Calculated properties

Task: estimate the DFT (r2SCAN) result for the (010) surface of Sc6SiS5 [C2/m] (16.5 Å film).
Answer: γ$_{surf}$ 1.10 J/m^2

Task: estimate the hybrid DFT (HSE06) result for a La$_2$OSe$_2$(110) slab [Cmc2$_1$, orthorhombic] (4.0 Å film).
Answer: calculated smallest valence-to-conduction band gap at the same k-point 2.649 eV

Q: What does r²SCAN+SOC give for Cd substituting for Au in Y2Au [Pnma] (1 in 8) (remark: doubtful: it includes the strain energy of another functional's geometry)?
A: The substitutional energy is 1.56 eV.

Q: What does DFT (r2SCAN) give for Ru$_2$IrCo$_2$ [R3m, rhombohedral]?
A: The electronic density of states near the Fermi level (within about 0.4 eV) is 1.073 states/eV per atom, the near-E$_F$ spin polarization is -18.07 % and the largest on-site spin moment is 2.006 Bohr magnetons.

Task: estimate the DFT (r2SCAN) result for Ba$_3$Se$_2$Po [P-3m1, trigonal].
Answer: enthalpy of formation -2.20 eV atom⁻¹

Task: estimate the hybrid DFT (HSE06) result for a Hf$_3$Fe$_2$In(101) slab [P4/mmm, tetragonal] (11.7 Å film).
Answer: work function Φ 3.55 eV

Task: estimate the DFT (LDA) result for substitutional Tl on the Al site in Zr$_3$In$_2$Al [P4/mmm, tetragonal] (1 in 4).
Answer: electronic density of states near the Fermi level (within about 0.4 eV) 0.697 states/eV per atom

Task: estimate the DFT (PBEsol) result for the (010) surface of VNbO4 [Pbcn] (11.5 Å film) (remark: doubtful: this method may have relaxed the cell to another structure than the given one).
Answer: electronic density of states near the Fermi level (within about 0.2 eV) 0.544 states/eV per atom

Q: What does DFT (r2SCAN) give for Cd$_3$Hg$_2$Zn$_2$S$_7$ [R3m, rhombohedral]?
A: The enthalpy of formation is -0.67 eV atom⁻¹.

Task: estimate the DFT (PBEsol) result for Co$_4$Ni$_6$CuRu [I4/mmm, tetragonal].
Answer: electronic density of states near the Fermi level (within about 0.4 eV) 1.267 states/eV per atom, near-E$_F$ spin polarization -46.22 %, largest on-site spin moment 1.715 Bohr magnetons, E$_{MCA}$ (positive: easy axis, negative: easy plane) 0.015 meV atom⁻¹, K$_{MCA}$ (> 0 for an easy axis) 0.221 MJ/m³ and atomic orbital magnetic moment (most magnetic element) 0.079 Bohr magnetons

Task: estimate the r²SCAN+rVV10 result for Ti$_2$CoNi$_3$Al$_{10}$ [Amm2, orthorhombic].
Answer: electronic density of states near the Fermi level (within about 0.4 eV) 0.343 states/eV per atom and ΔE$_{mix}$ vs. I4/mmm TiNi$_2$Al$_5$ and I4/mmm TiCo$_2$Al$_5$ 0.1 meV atom⁻¹

Task: estimate the DFT (PBEsol) result for a neutral He interstitial in Ni6CuGe [P-6m2] (24-atom cell, from the pure elements).
Answer: formation energy E$_f$ 4.37 eV

Q: What does hybrid DFT (HSE06) give for CuCoSnSe$_4$ [Imma, orthorhombic]?
A: The calculated E$_g$ is 0.71 eV.

Task: estimate the PET-OMat-S (machine-learned potential) result for the neutral Si vacancy (site 2 of 5) in WTi$_7$Si$_5$Ge$_3$ [Pm, monoclinic] (32-atom cell, from the pure elements).
Answer: formation energy E$_f$ 1.90 eV

Q: What does hybrid DFT (HSE06) give for S substituting for Br (4-fold site) in RbCu2Br3 [Cmcm] (1 in 12)?
A: The calculated maximum bandgap in the neighbourhood of the Fermi energy is 1.991 eV, the calculated HOMO-LUMO gap is 1.149 eV, the cell spin magnetic moment is 1 Bohr magnetons and the largest on-site spin moment is 0.204 Bohr magnetons.

Task: estimate the hybrid DFT (HSE06) result for a Ga$_4$N$_3$As(010) slab [Cm, monoclinic] (8.4 Å film).
Answer: calculated smallest valence-to-conduction band gap at the same k-point 1.498 eV

Q: What does DFT (r2SCAN) give for a neutral Cr-on-In antisite defect in CrAu$_6$In [P4/mmm, tetragonal] (32-atom cell) (remark: not the ground state)?
A: The average outward displacement of the defect's nearest neighbors is -0.040 Å and the largest displacement of a host atom is 0.047 Å.

Q: What does MACE-MPA-0 (machine-learned potential) give for Ca$_2$SnS$_3$O [Pmc2$_1$, orthorhombic] (remark: doubtful: the cell and its end members may not have kept one structure)?
A: The ΔE$_{mix}$ vs. Pbam Ca$_2$SnO$_4$ and Pbam Ca$_2$SnS$_4$ is 170.0 meV atom⁻¹.

When KBr (Fm-3m) is measured, the band gap is 7.5 eV (NaCl structure, approximate value).
Q: What does evGW0@PBEsol give for rock-salt KBr [Fm-3m, cubic]?
A: The calculated maximum bandgap in the neighbourhood of the Fermi energy is 6.978 eV and the calculated HOMO-LUMO gap is 6.978 eV.

Q: What does DFT (PBEsol) give for a CaZnSbH(11-20) slab [R-3m, rhombohedral] (8.6 Å film)?
A: The electron affinity (EA) is 3.23 eV.

Task: estimate the DFT (PBEsol) result for a CuPd$_6$AuSn$_4$(10-10) slab [P-3m1, trigonal] (11.7 Å film).
Answer: work function Φ 4.63 eV

Q: What does hybrid DFT (HSE06) give for substitutional Au on the Zn site in La$_{13}$Zn$_2$ [P-1, triclinic] (1 in 4)?
A: The electronic density of states near the Fermi level (within about 0.4 eV) is 1.090 states/eV per atom.

Q: What does DFT (PBEsol) give for WRh$_5$ [Amm2, orthorhombic]?
A: The electronic density of states near the Fermi level (within about 0.4 eV) is 1.027 states/eV per atom.

Task: estimate the PET-OMat-S (machine-learned potential) result for the neutral Ni vacancy in Rh$_2$NiAl$_3$ [P4/mmm, tetragonal] (24-atom cell, from the pure elements).
Answer: formation energy E$_f$ 1.20 eV